[r2SCAN] Au4Sn3 (I-43d, no. 220): abs. cross section per particle volume (small sphere in water, 400–700 nm) = 8.2 μm²/μm³, abs. cross section per particle volume (small sphere in water, 700–1350 nm) = 1.9 μm²/μm³
[r2SCAN] Li5N4Np (Immm, no. 71): minimum lithium–nitrogen bond distance d_min = 1.97 Å, minimum neptunium–nitrogen bond distance d_min = 2.01 Å
[r²SCAN+rVV10] Sb5Sc6Sn (C2/m, no. 12): ⟨q_Bader⟩(Sc) = 1.56 e, ⟨q_Bader⟩(Sn) = -1.55 e, ⟨q_Bader⟩(Sb) = -1.56 e
[r²SCAN+rVV10 shifted to the HSE06 gap] Ag3F18Sb2 (P21/c, no. 14): computed offset of the absorption onset above the band gap = 0.01 eV, photon energy hν at the 10 per micron onset of direct absorption = 2.47 eV, coefficient of direct absorption for 589 nm light = 0.00 per μm, photovoltaic efficiency limit of a 0.5 μm film from direct optical transitions = 10.3 %
[r²SCAN+rVV10] As2Fr2Si (Ibam, no. 72): formation energy relative to the convex hull = 0.0 meV per atom, D_calc = 5.68 g/cm3, ΔE_f with SOC = -0.575 eV atom⁻¹
[r2SCAN] AlAuCu4 (C2/m, no. 12): average Bader volume per Cu atom = 12.7 Å^3, average Bader volume per Au atom = 19.8 Å^3, average Bader volume per Al atom = 7.3 Å^3
[r2SCAN] PdSbTb (P63/mmc, no. 194): ⟨q_Bader⟩(Tb) = 1.67 e, ⟨q_Bader⟩(Pd) = -0.90 e, ⟨q_Bader⟩(Sb) = -0.77 e
[r²SCAN+U] NbO4V (P2/c, no. 13): net magnetic moment μ = 0.00 μB/atom
[r²SCAN+rVV10] C12H14N4O3 (P-1, no. 2): elastic tensor component C44 = 2.7 GPa, elastic tensor component C55 = 5.2 GPa, elastic tensor component C66 = 6.4 GPa, elastic tensor component C14 = 1.4 GPa, elastic tensor component C15 = -1.4 GPa, elastic tensor component C16 = 1.6 GPa
[r2SCAN] V3RuRh4 (Amm2): atomic volume = 13.5 A^3/atom
[r2SCAN] HfMg5Sc4 (P4/mmm, no. 123): plasma frequency ω_p = 3.10 eV, rms electron group velocity at E_F = 2.99 ×10⁵ m/s, electrical resistivity times electron MFP = 17.4 ×10⁻¹⁶ Ω m², min. plasma freq. = 2.46 eV, Drude plasma energy (maximum over directions) = 3.37 eV, best-axis ρλ = 14.9 ×10⁻¹⁶ Ω m²
[r²SCAN+U shifted to the HSE06 gap] Ba2AcMoO6 (P21/c): refractive index at 589 nm normal to the ab plane = 1.63, refractive index for 589 nm light polarised parallel to the a-axis = 1.99, index of refraction along b at a wavelength of 589 nm = 2.00